First-principles data

We ran DFT-r2SCAN on the (11-20) facet of trigonal Sn3SeTe2 in #164 (4.4 Å thick film) and found that its CBM depth below vacuum is 3.66 eV. We ran DFT-HSE06 on the (100) surface of BaAu2GaSi in P4/nmm (6.8 Å film) and found that its electron work function is 3.43 eV.